First-principles data

Within r2SCAN+rVV10, one Ne atom in amorphous ZnSnO3 (at one cell's bottleneck, in a ring of 2 Sn, 4 Zn and 6 O atoms, centred 1.44 Å from the nearest atom of the undisturbed glass, closest contact Ne to O 2.18 Å, at the transition state) (remark: a learned potential made the glass; bonds of the glass change) is found to have a Ne Bader charge of -0.06 e, a maximum atomic displacement of the glass of 1.34 Å and a glass strain energy of 1.56 eV.

Within TASK, O_i near the SiO2/GaN interface, both polar faces of GaN (0.8 Å into the amorphous SiO2 from interface 1, the Ga face, (0001), of GaN against SiO2, bonded to 2 Ga + 1 Si at charge +1, bonded to 1 Ga + 1 Si at charge -2) (remark: one site in one model; one charge is only metastable; the defect moves or rebonds away from this site; the same calculation in HSE06 missed its lab check) is found to have an E(+1/0) − EV, with EV of GaN of -0.15 eV.

Within rev-vdW-DF2 with HSE06 band edges, interstitial Li in cristobalite-like GeSe2 (space group I-42d) (with the pure elements as reservoirs) (remark: a lower state may be missing; not checked against measurements) is found to have an E_form (EF at midgap) of -1.73 eV and a defect charge state q (EF at midgap) of 1 e.

polar Pca2₁ HfO2 containing Gd on 6.25% of cation sites together with compensating O-site vacancies on 1.56% of O sites (film orientation (001), biaxial strain +2%, one Hf30Gd2O63 SQS, switching path: uniform, via Pbcm, oxygen through the cation planes) was studied in r2SCAN (remark: not checked against measurements), where its activation barrier for ferroelectric switching equals 182.9 meV per formula unit, its total energy change on polarization reversal with the dopant configuration frozen equals 5.0 meV per formula unit and its spontaneous polarization Ps (half the switched charge along c) equals 72.0 μC/cm².

Within r2SCAN, ruthenium interstitial in amorphous Y2O3 (in the +3 charge state, mean over the most stable site of each cell) (remark: a learned potential made the glass) is found to have a Bader charge on the Ru atom of 1.33 e and a total spin moment M_tot of 3 μ_B.

the gas-phase dissociative ionization e⁻ + GaCl(NMe2)2 → GaCl(NMe2) + NMe2⁺ (rearranged) + 2 e⁻ was studied in r2SCAN-D4//ωB97X-D3(BJ) (remark: not checked against measurements), where its 0 K thermochemical threshold energy equals 8.81 eV.

extra In atom at an interstitial site near the amorphous HfO2/amorphous In3GaZn2O8 interface (in a-HfO2, 0.5 Å from interface 1, nearest neighbours 5 O (q = +3) and 5 O + 1 Zn (q = +1)) was studied in TASK (remark: one site in one model; shallow levels aren't counted; includes a wider rearrangement of the stack; the defect moves or rebonds away from this site), where its q(EF = E_VBM), a-In3GaZn2O8 equals 3 e and its equilibrium charge state at EF = EC in a-In3GaZn2O8 equals 1 e.

Within HSE06 ΔSCF on r2SCAN+rVV10 geometries, a C atom (in C9H24N3Zr; bonded to 2 H, N and C; one of 3 alike) of the adsorbed product of the step O-H* + Zr(NEtMe)4 → O-Zr(NEtMe)3* + HNEtMe on hydroxylated monoclinic ZrO2(001), with 7.5 bridging OH per nm² (coverage 0.93 per nm²) (remark: its lab check passed, but had no case like this; the product may have lower forms) is found to have a binding energy Eb of the carbon 1s level with respect to the vacuum level of the surface without adsorbates (calibrated to one measured line) of 290.50 eV.

Within r2SCAN, an O atom (bonded to 3 In and 1 Zn; 2.80 Å from the defect) at an O vacancy (charge 0; the missing O was bonded to 3 In; nearest metals In at 1.7 Å, In at 2.1 Å, In at 3.4 Å, In at 3.6 Å and In at 3.8 Å) in a-InZnO (In:Zn = 2:1) (remark: such values missed their lab check; a learned potential made the glass; it may ionize in a larger cell; the sign means little, as η is near 1) is found to have a ¹⁷O quadrupolar coupling constant C_Q of -2.30 MHz and an asymmetry ηQ of the quadrupole coupling tensor of 0.93.

Within r2SCAN molecular dynamics, one impact of a neutral 25 eV Xe atom on bare Cu(111) surface (θ = 0° from the surface normal, impact parameters b1 = 0.71 Å and b2 = 1.90 Å (both top-layer Cu), T_slab = 0 K, depth = 0 at the topmost host atom, negative above) (remark: one trajectory, not a mean) is found to have a potential energy gain after 520.6 fs of 5.61 eV.

Within transition-state theory on r2SCAN+rVV10 with PBEsol's prefactor, a single nickel adatom at an A-type step, with its square microfacet, on Ti(0001) (remark: this method missed its lab check on barriers) is found to have an edge-diffusion jump rate per path along the base of the step at 25 °C of 26000 s⁻¹, an edge-diffusion jump rate per path along the base of the step at 100 °C of 1.1e+06 s⁻¹, an edge-diffusion jump rate per path along the base of the step at 250 °C of 8.4e+07 s⁻¹ and an edge-diffusion jump rate per path along the base of the step at 400 °C of 9.1e+08 s⁻¹.

Within HSE06, fluorine substituting for oxygen next to magnesium substituting for aluminum in α-alumina (charge +1, spin 1/2, about C1 symmetry, nucleus: Al with 6 O at 1.85 to 1.95 Å, 1.94 Å from the atom with the most spin) (remark: HSE06, which gave the structure, may spread the hole too far; the isotropic part lacks core polarization) is found to have an a_iso(²⁷Al) of -14.8 MHz and a ²⁷Al anisotropic hyperfine constant b (A∥ = a + 2b) of 0.95 MHz.

Arsenic substituting for oxygen in baddeleyite-type hafnium oxide (Wyckoff position 4e, coordinated by 3 Hf and 1 O at an average distance of 2.19 Å) was studied in DD-RSH-CAM, where its shortest As–Hf bond length, q = -3 equals 2.45 Å and its magnitude of the As displacement from its lattice site for defect charge -3 equals 1.32 Å.

Ta–O bond cleavage in TaO(OH)2-OTaO(OH)2 (a cluster model of Ta2O5) by H3PO4 in aqueous solution (without additional explicit water molecules, etchant 1 mol L⁻¹, route in which the metal binds the incoming group first) was studied in ωB97M-V/SMD//B3LYP-D4 (remark: this method missed its lab check; includes the metal's uptake of water; the metal may hold too few waters; forms with a further bridge, which can be much lower, were left out), where its electronic energy of the product complex relative to the isolated reactants equals -78.8 kJ mol⁻¹.

The etch step (*Ge)(*GeH)2Ge• + FNO(g) → (*Ge)(*GeH)2GeF + NO(g) (the dangling bond taking F from FNO) on Ge(110) with a monolayer of H (one on each outermost Ge atom) (1.36 nm² surface cell) was studied in HSE06-D3(BJ)//r2SCAN+rVV10 (remark: this method missed its lab check on barriers; a lower path may exist; no saddle was found; semilocal DFT tends to lower or remove radicals' barriers), where its effective activation energy Ea,eff (largest rise from any state to any subsequent state, desorption included) equals 0.12 eV.

Within r2SCAN, an O atom (bonded to 3 In and 1 Zn; 2.87 Å from the defect) at an O vacancy with one H 4.1 Å away (charge -1; as H on metal; the missing O was bonded to 2 In and 2 Zn; the metals nearest to the vacant site are Zn at 1.6 Å, In at 1.8 Å, In at 2.5 Å, In at 3.1 Å and Zn at 3.3 Å) in a-InZnO (In:Zn = 1:1) (remark: not checked against measurements; a learned potential made the glass; metals trap two of the electrons, and in HSE06 such forms are almost never as stable as charge +1; without the cell's charged background, about 0.2 eV higher per unit of positive charge; with the core hole its sign may differ) is found to have an initial-state contribution to the O 1s binding energy shift from the average over O atoms in the defect-free film of -0.31 eV and a defect-induced initial-state shift in the O 1s binding energy of the same atom of 0.04 eV.